We ran PBEsol on Ge<sub>Sb</sub> in L21 Ni<sub>2</sub>MgSb (1 in 8) and found that its electronic DOS in a window of about ±0.4 eV centered on the Fermi energy is 0.462 states/eV per atom.
We ran r2SCAN+rVV10 on Co<sub>Ni</sub> (site 1 of 2) in ZnNi<sub>4</sub>O<sub>8</sub> in R-3m (1 in 8) (remark: not the ground state) and found that its electronic DOS in a window of about ±0.4 eV centered on the Fermi energy is 0.323 states/eV per atom, its spin polarisation of the electronic states near the Fermi level is -19.02 %, its net spin magnetic moment per cell is 4.781 μ_B and its maximum local spin moment is 2.723 μ_B.
When a neutral La-on-Pd antisite in La2PdAs2 in P63/mmc (30-atom cell) is calculated with optB88-vdW, the electronic DOS in a window of about ±0.4 eV centered on the Fermi energy is 0.343 states/eV per atom.
We ran v2-sregTM on BiCaBa<sub>2</sub>O<sub>6</sub> in R-3 and found that its electronic DOS in a window of about ±0.4 eV centered on the Fermi energy is 0.847 states/eV per atom.